Calculated properties

formula; method; remark; phonon heat capacity Cv(500 K) in the harmonic approximation [J/(g K)]; phonon heat capacity Cv(600 K) in the harmonic approximation [J/(g K)]
SiO2-GeO2-B2O3-La2O3 glass (molar ratio 72.2:16.7:6.1:5); r2SCAN+rVV10; a learned potential made the glass; 0.784; 0.832
amorphous Si84Al10B6 oxide; r2SCAN+rVV10; a learned potential made the glass; 0.984; 1.05
amorphous In34Mg30Zn25Ga11 oxide; r2SCAN+rVV10; a learned potential made the glass; 0.559; 0.575
amorphous Fe67B33; r2SCAN meta-GGA; a learned potential made the glass; 0.561; 0.574